DFT results

* MgCdGe2BiAs3 [P1, triclinic]: DFT (r2SCAN) (remark: doubtful: it includes the strain energy of another functional's geometry) MgCdGe2As4–MgCdGe2Bi4 mixing energy (I-4 endmembers as reference) 21.78 meV/atom